## Fe interstitial inside the layer of free-standing monolayer 1T-PtSe₂
HSE06 results
remark: such sites, shapes and spins missed their lab check
minimum Fe–Se distance for defect charge -1: 2.46 Å
Bader (QTAIM) charge of the Fe atom, q = -1: 1.01 e